First-principles data

Task: estimate the vdW-DF-cx result for Hf3Se2 [I4/mmm].
Answer: density 11.25 g/cm³, energy above competing phases 45 meV/atom and states at Fermi level 0.34 per eV per atom

Task: estimate the DFT-LDA result for ScWSi [P-62m].
Answer: bulk modulus 173 GPa

Q: What does r²SCAN give for NbZn15Sn16As24N8 [P1]?
A: The largest atomic moment is 0.71 μB, the magnetisation is 0.00 T, the size of the spin polarisation at Fermi level is 0.00 % and the lead of parallel spins over the best other order is -5 meV per magnetic atom.

Task: estimate the r²SCAN+rVV10 result for CaSc2Se4 [Fd-3m].
Answer: net moment 0.00 μB per atom